Compound & Symmetry & Theory & Result \\
\hline
C8H10N4O5 & P-1 & r2SCAN+rVV10 & valence-band hole effective mass at an angle of 5° to a 10 m_e; hole mass 12° off the (010) normal 28 m_e \\
C16H16Br2O4S2 & C2/c & r2SCAN+rVV10 & valence-band hole effective mass at an angle of 19° to a 1.7 m_e; valence-band hole effective mass at an angle of 19° to the reciprocal axis c* 11 m_e; hole eff. mass (b direction) 13 m_e \\
BaMnV$_2$O$_8$ & C2/m & r2SCAN+U & hole eff. mass (b direction) 1.2 m_e; effective mass of holes at an angle of 8° to [10$\bar{1}$] 3.8 m_e; hole effective mass along [101] 14 m_e \\
thallium pentasulfide & P2$_1$2$_1$2$_1$ & r2SCAN+rVV10 & m$_h$* (∥ c) 1.9 m_e; hole eff. mass (b direction) 2.1 m_e; hole effective mass along the a axis 6.2 m_e \\